Computed values

gas-phase dissociative electron attachment e⁻ + SnMeF → SnMe + F⁻ by ωB97M-V//ωB97X-D3(BJ) (remark: not checked against measurements) → reaction threshold energy from thermochemistry at 0 K 1.75 eV
polar orthorhombic (Pca21) HfO2 with Ba on 9.38% of the cation sites and compensating vacancies on 4.69% of the O sites, stress-free, one quasi-random Hf29Ba3O61 cell, uniform polarization reversal with oxygen crossing the cation planes, through Pbcm by r2SCAN+rVV10 (remark: not checked against measurements; a more distorted form of the stress-free polar phase is lower; includes an atom's hop to another site) → energy barrier for polarization reversal 101.8 meV per formula unit, end-point energy difference of the switching path (final minus initial) at fixed dopant arrangement -63.8 meV per formula unit, ½ΔP on switching, c-axis component 64.7 μC cm⁻²
amorphous In-Ga-Zn oxide (In:Ga:Zn = 5:1:3), O atom (bonded to 1 In, 1 Ga and 2 Zn; 3.02 Å from the defect) at an O vacancy holding one H (charge +1; as H on metal; the missing O was bonded to 1 Ga and 2 Zn; nearest metals Ga at 1.8 Å, Zn at 2.0 Å, Zn at 2.3 Å, Zn at 2.9 Å and Zn at 3.2 Å) by HSE06 on r2SCAN geometries (remark: such values missed their lab check; a learned potential made the glass) → ¹⁷O C_Q -1.81 MHz
low-density amorphous structure of InGaZnO4 at 5.24 grams per cubic centimetre, O atom (bonded to 2 In, 1 Ga and 1 Zn; 3.97 Å from the defect) at interstitial H (charge +1; as a hydroxyl; nearest metals Zn at 2.5 Å, Zn at 2.6 Å, Zn at 2.6 Å, In at 2.7 Å and In at 3.2 Å) by r²SCAN (remark: such values missed their lab check; a learned potential made the glass; includes a lasting rearrangement of the glass) → ¹⁷O C_Q 3.74 MHz, asymmetry ηQ of the quadrupole coupling tensor 0.28